| Formula | Space group | System | Method | Remark | Formation energy [eV/atom] |
|---|---|---|---|---|---|
| Y2Au2SnGe | P3m1 | 1 + 1 superlattice | r2SCAN+rVV10 | doubtful: it includes the strain energy of another functional's geometry | -0.93 |